formula	symmetry	system	theory	result	expt.
InGa2AlO6	Cm	-	PBEsol	a 12.41 angstrom; lattice parameter b 3.095 angstrom; cell length c 5.918 angstrom	-
AsP	-	neutral As-on-P antisite defect (site 3 of 3) in a sheet, 36-atom cell	LDA	electron affinity χ 4.09 eV	-
magnesium silicon nitride (MgSiN2)	P3m1	(11-20) surface, 9.3 Å film	r2SCAN	theoretical E_gap 2.16 eV	bulk MgSiN2 (Pna21): band gap = 5.6 eV (X-ray emission and absorption)
orthorhombic zinc silicon nitride	Pna21	Ge substitutional on Si, 1 in 8	HSE06@PBE	theoretical largest spacing between adjacent energy levels near the Fermi level 4.493 eV; theoretical highest occupied to lowest unoccupied eigenvalue gap 4.493 eV	-
WMo2C3	P-6m2	Nb substituting for Mo, 1 in 8	r2SCAN	density of states within about 0.4 eV of the Fermi energy 0.235 states/eV per atom	-
Al4Zr3C6	R-3m	-	PBEsol	a 3.326 angstrom; cell length c 48.92 angstrom	-
TiVO4	Cmmm	(010) surface, 6.5 Å film	PBEsol	density of states within about 0.2 eV of the Fermi energy 0.252 states/eV per atom; spin polarisation in the vicinity of the Fermi level 98.01 %; maximum spin magnetic moment on a single atom 0.724 Bohr magnetons	-
CsRbMnF6	F-43m	Fe substitutional on Mn, 1 in 4	PBE0	theoretical highest occupied to lowest unoccupied eigenvalue gap 4.425 eV; total spin magnetic moment of the cell 11 Bohr magnetons; maximum spin magnetic moment on a single atom 2.517 Bohr magnetons	-